First-principles data

mBEEF run on trigonal ordered HfSSe0.25Te0.75 in P3m1, no. 156, P_S center (site 2 of 4), 1 of 12 replaced (remark: doubtful: it includes the strain energy of another functional's geometry) finished: substitution energy E_sub = 2.6 eV
r²SCAN+rVV10 run on B4PAs2Sb in R3m, C substituting for B (next to 4 As), 1 in 16 (remark: doubtful: it includes the strain energy of another functional's geometry) finished: substitution energy E_sub = 2.9 eV